With DFT (PBEsol), we obtain for the (110) surface of NdN (Fm-3m) (3.5 Å film) a γ_surf of 1.07 J/m^2.
With hybrid DFT (HSE06), we obtain for the (100) facet of Cu₂In₂Sb (C2/m) (12.9 Å slab) an electron work function of 4.07 eV.
Calculations on the (112̄0) facet of LiBa₂AgP₂ (P6̄m2) (8.9 Å slab) with WC (remark: doubtful: it includes the strain energy of another functional's geometry) yield a γ_surf of 0.77 J/m^2.
Calculations on Ti2Co3Ir (R-3m) with DFT (r2SCAN) yield a ΔHf of -0.30 eV/atom.
With DFT (PBEsol), we obtain for Y on the Sr site (Y_Sr) (14-fold site) in Ba₂Sr₃InGa₅ (P6̄m2) (substitution level 1/12) a ΔE_sub of -0.01 eV.
Calculations on Si on the As site (Si_As) (site 3 of 5) in Al₂B₄PAs₅ (Cm) (substitution level 1/15) with PET-MAD-S 1.6 (machine-learned potential) yield a ΔE_sub of 0.74 eV.
With HSE03, we obtain for the (010) facet of Ba₂SrReO₆ (C2/m) (8.9 Å slab) (remark: doubtful: the average over energy may be far from the value at the Fermi level itself, and can even change the other way) a mean density of states in a window of roughly ±0.2 eV centred on EF of 0.344 states/eV per atom.
With DFT (PBEsol), we obtain for the (100) facet of CdSbP (C2) (8.8 Å slab) a γ_surf of 0.48 J/m^2.
With DFT (PBEsol), we obtain for a (001) film of TiTaSn (about 7 Å thick) a mean density of states in a window of roughly ±0.2 eV centred on EF of 0.737 states/eV per atom.
With hybrid DFT (HSE06), we obtain for the (100) facet of CeRuSi₃ (I4mm) (10.4 Å slab) an electron work function of 4.14 eV.
With DFT (r2SCAN), we obtain for the (010) facet of ZrCoSi (P2₁/m) (3.8 Å slab) a γ_surf of 2.36 J/m^2.
Calculations on AuCuSeS₃ (P2₁/m) with MS0 yield a calculated direct gap Eg,dir of 1.214 eV.
With DFT (PBEsol), we obtain for Sc₂AsSb (C2/m) a calculated band gap of 0.00 eV.
With vdW-DF2, we obtain for the (110) facet of Hf₄CN (I4₁md) (8.0 Å slab) a mean density of states in a window of roughly ±0.2 eV centred on EF of 0.757 states/eV per atom.
Calculations on neutral antisite Al on the Si sublattice (Al_Si) (site 2 of 3) in Co₃AlSi₅ (P1̄) (36-site supercell) with DFT (r2SCAN) yield a mean density of states in a window of roughly ±0.4 eV centred on EF of 0.465 states/eV per atom.
With PBEsol+D3(BJ), we obtain for the (100) facet of NaPSe₃ (P1̄) (11.8 Å slab) (remark: doubtful: it includes the strain energy of another functional's geometry) a γ_surf of 0.33 J/m^2.
With DFT (PBEsol), we obtain for a neutral C-site vacancy (V_C) in Hf₃C₂Sn (P6₃/mmc) (36-site supercell) a mean density of states in a window of roughly ±0.4 eV centred on EF of 0.328 states/eV per atom.
With DFT (PBEsol), we obtain for MgMn₂O₄ (magnesium manganite) (Fddd) a maximum local spin moment of 3.211 μB.
With DFT (r2SCAN), we obtain for a neutral Al vacancy in TiCu3Al2 (P63/mmc) (48-atom cell) a mean outward relaxation of the nearest neighbours around the defect of -0.304 angstrom and a maximum atomic displacement in the host lattice of 2.088 angstrom.
With r2SCAN+rVV10, we obtain for VCrRh10 (Cm) an average volume per atom of 13.3 Å³ per atom.
Calculations on a neutral Cr-site vacancy (V_Cr) in TaWCr₂ (Fm3̄m) (32-atom cell, chemical potentials of the pure elements) with DFT (r2SCAN) yield a defect formation energy of 2.54 eV.
With DFT (r2SCAN), we obtain for Mo substituting for Ga (site 2 of 2) in CaGa4O7 (C2/c) (1 in 16) a total spin moment ms of the cell of 1 μB.
Calculations on the neutral As self-interstitial (Asᵢ) in GaAlAs₂ (Pm) (48-site supercell) with MS-B86bl yield a calculated largest spacing between adjacent energy levels near the Fermi level of 0.680 eV and a calculated energy gap between occupied and unoccupied states of 0.118 eV.
With DFT (LDA), we obtain for the (112̄0) facet of Ti₂Co₂NiSi₄ (P3̄m1) (7.6 Å slab) a mean density of states in a window of roughly ±0.2 eV centred on EF of 0.660 states/eV per atom.
Calculations on Cu₃Sn (P6₃/mmc) with DFT (r2SCAN) yield a mean density of states in a window of roughly ±0.4 eV centred on EF of 0.249 states/eV per atom.
Calculations on Ga on the Mn site (Ga_Mn) in CdMnBr₄ (R3̄m) (substitution level 1/4) with DD-RSH-CAM (remark: doubtful: the moment doesn't fit the electron count, so bands are partly filled on this k-mesh) yield a calculated largest spacing between adjacent energy levels near the Fermi level of 1.833 eV, a calculated energy gap between occupied and unoccupied states of 0.000 eV, a total spin moment ms of the cell of 14.5 μB and a maximum local spin moment of 4.675 μB.
With LC-ωPBE, we obtain for neutral antisite Sb on the Sr sublattice (Sb_Sr) in Sr₂ScSbO₆ (I4/m) (30-site supercell) (remark: doubtful) a calculated largest spacing between adjacent energy levels near the Fermi level of 6.469 eV.
Calculations on a neutral Ag-site vacancy (V_Ag) in CaYAgAl (F4̄3m) (32-site supercell) with r2SCAN+SOC yield a mean density of states in a window of roughly ±0.4 eV centred on EF of 0.559 states/eV per atom.
With DFT (r2SCAN), we obtain for FeIr2Ni8 (C2/m) a shortest interatomic contact of 2.471 angstrom.
With DFT (r2SCAN), we obtain for FePt₂Ni (C2/m) a net magnetization of 1.29 Bohr magnetons per atom.
With hybrid DFT (HSE06), we obtain for the (010) facet of ScWO₄ (Cmmm) (10.4 Å slab) a calculated band gap of 0.00 eV.
Calculations on a neutral vanadium-site vacancy (v_V) (site 3 of 6) in V₁₆SiC₄ (C2/m) (42-site supercell) with DFT (PBEsol) yield a mean density of states in a window of roughly ±0.4 eV centred on EF of 0.814 states/eV per atom.